GGA-PBEsol predicts that BaAu2AlSn in P4/nmm (at 1.5 GPa) has a volume per atom of 23 Å3/atom.